1. Zr6PtPd (Pm-3), Hf substituting for Zr, 1 in 24: r2SCAN+SOC (remark: doubtful: it includes the strain energy of another functional's geometry) substitution energy 0.05 eV
2. VAs<sub>4</sub> (C2/c): SevenNet-0 (machine-learned potential) incompressibility 73 GPa
3. InScS<sub>3</sub> (Cmc2<sub>1</sub>): rVV10 (remark: doubtful) effective mass of electrons 1.35 m0
4. CrRh3, (100) film, about 8 Å thick, with V for the outermost Cr: PBEsol workfunction 4.94 eV